Computed values

1. F-covered Ag(111) at a coverage of 6.9 F atoms/nm², starting from the clean surface, lateral cell area of 0.86 nm²: r²SCAN+rVV10 (remark: this method missed its lab check on level shifts) work function 7.02 eV, change in work function from the unmodified surface 2.52 eV
2. HfSi2 (Cmcm, No. 63), isolated [100] wire in vacuum, 0.92 nm in diameter,, 15-atom Hf5Si10 repeat unit: r²SCAN (remark: this method missed its lab check on elements' work functions; partly reconstructed from the ideal cut; magnetic here, unlike the bulk, perhaps spuriously) work function 3.94 eV
3. Cl-covered Rh(111) at a coverage of 5.4 Cl atoms/nm², starting from the clean surface, lateral cell area of 0.75 nm²: rev-vdW-DF2//r²SCAN+rVV10 (remark: r2SCAN+rVV10 missed its lab check on level shifts; r2SCAN+rVV10's magnetism here may be an artefact) work function 5.23 eV, change in work function from the unmodified surface -0.22 eV
4. adlayer of dmap on Al-terminated Ni2Al3(10-11), 1.21 nm² cell, dmap: 1-dimethylamino-2-propoxide: rev-vdW-DF2 work function (0.8 per nm²) 2.81 eV, mean Bader charge per adsorbate (0.8 per nm²) -1.06 e, work function (1.7 per nm²) 2.18 eV, mean Bader charge per adsorbate (1.7 per nm²) -1.09 e, work function (2.5 per nm²) 2.35 eV, mean Bader charge per adsorbate (2.5 per nm²) -1.02 e
5. N-covered Nb(110) at a coverage of 1.1 N atoms/nm², starting from the clean surface, lateral cell area of 0.92 nm²: RPBE//r²SCAN+rVV10 (remark: r2SCAN+rVV10 missed its lab check on level shifts) work function 4.32 eV, change in work function from the unmodified surface -0.06 eV
6. Ti (P6_3/mmc, No. 194), isolated [0001] wire in vacuum, 0.44 nm in diameter,, 4 atoms per unit cell: r²SCAN (remark: this method missed its lab check on elements' work functions; magnetic here, unlike the bulk, perhaps spuriously) work function 3.40 eV
7. adsorbed AlCl layer on ZrAl3(110) (D0₂₃ structure, Al-terminated), simulation cell of 1.47 nm² in the surface plane: rev-vdW-DF2 work function (0.7 per nm²) 4.49 eV, mean Bader charge per adsorbate (0.7 per nm²) -0.24 e, work function (2.7 per nm²) 5.32 eV, mean Bader charge per adsorbate (2.7 per nm²) -0.30 e, work function (4.1 per nm²) 5.29 eV, mean Bader charge per adsorbate (4.1 per nm²) -0.21 e
8. an adlayer of cod on Ir(100), 1.19 nm² cell, cod: 1,5-cyclooctadiene: rev-vdW-DF2 (remark: lies above a mixture of thinner and denser layers in rev-vdW-DF2) work function (2.5 per nm²) 4.25 eV, mean Bader charge per adsorbate (2.5 per nm²) -0.16 e
9. Al2Sc (Fd-3m), free-standing 1.96 nm thick (111) film, 17 atomic layers, both faces Al-terminated and cut 1.64 Å above the next Sc layer: r²SCAN (remark: this method missed its lab check on elements' work functions) work function 4.36 eV
10. MoSi2 (I4/mmm), free-standing 2.04 nm diameter [100] nanowire, 78 atoms per repeat, as Mo26Si52: RPBE on rescaled r²SCAN geometries (remark: this method missed its lab check on elements' work functions) work function 4.39 eV
11. originally bare cubic-phase TaN(100) in which 2.6 N per nm² were replaced by 2 O apiece, lateral cell area of 0.77 nm²: r²SCAN+rVV10 (remark: a rebuilt layer, which a real surface needn't reach; r2SCAN+rVV10's magnetism here may be an artefact; the starting surface has a lower form) work function 4.46 eV, change in work function from the unmodified surface 1.34 eV